Rh-site Ag (Ag_Rh) (8-fold site) in Rh3NiZn4 (space group No. 123) (1 in 12) was studied in DFT (PBEsol) (remark: doubtful), where its DOS within ~0.4 eV of EF equals 0.544 states/eV per atom.

Within HSE06 hybrid DFT, S-site P (P_S) (2-fold site) in SrB2S4 (space group No. 148) (1 in 24) is found to have a calculated maximum gap around the Fermi energy of 1.688 eV, a calculated highest occupied to lowest unoccupied eigenvalue gap of 1.379 eV, a total spin magnetic moment of the cell of 1 μB and a maximum site-projected spin moment of 0.295 μB.

ScZnCrO4 (space group No. 74) was studied in PBEsol+SOC, where its maximum site-projected spin moment equals 2.665 μB and its maximum absolute local orbital moment equals 0.033 μB.

Within SOGGA, the (110) surface of Ir5Co4 (space group I4/mmm) (11.0 Å film) (remark: not the ground state) is found to have a net magnetic moment μ of 0.79 μB per atom.

Within r2SCAN+rVV10, Ni-site Fe (Fe_Ni) in Ir2CoNiAl4 (space group No. 123) (1 in 4) is found to have a substitution energy of 0.75 eV.

Within r2SCAN meta-GGA, BaCa2Br6 (space group No. 162) is found to have a hole effective mass (harmonic mean over directions) of 2.641 m_0.

Ti3Mo13 (space group No. 38) was studied in vdW-DF3-opt2, where its DOS within ~0.4 eV of EF equals 0.634 states/eV per atom.

Within DFT (PBEsol), N substituting for O in Fe3AuO (space group Cmcm) (1 in 6) is found to have a substitution energy of 1.24 eV.

BaPdMnGa (space group No. 8) was studied in HSE12s, where its calculated band gap equals 0.00 eV.

Cd-site In (In_Cd) in ilmenite CdSnO3 (1 in 8) was studied in r2SCAN meta-GGA, where its cell length a equals 5.494 Å, its lattice constant c equals 14.97 Å, its average bond length at the dopant site (6 nearest neighbors) equals 2.243 Å and its change in average atomic volume equals 0.338 %.

Within r2SCAN meta-GGA, a neutral Fe antisite on the Ga site (Fe_Ga) in Sc3FeGa3Sn2 (space group No. 189) (27-atom cell) (remark: doubtful) is found to have a DOS within ~0.4 eV of EF of 0.432 states/eV per atom, a spin polarisation near the Fermi level of -3.34 %, a total spin magnetic moment of the cell of 4.087 μB and a maximum site-projected spin moment of 2.927 μB.

Within HSE06 hybrid DFT, the TaRu3(0001) surface (space group No. 194) (4.3 Å film) (remark: doubtful: it includes the strain energy of another functional's geometry) is found to have a surface energy per unit area of 2.46 J m⁻².